Calculated properties

an O vacancy near the interface of SiO2 on the polar faces of 4H-SiC (model 3), 1.7 Å into the amorphous SiO2 from interface 2, the C face, (000-1), of 4H-SiC against SiO2, at a site bonded to 2 Si
functional: HSE06
remark: one site in one model; shallow levels aren't counted
thermodynamically stable charge state over the entire 4H-SiC band gap: 0.00 e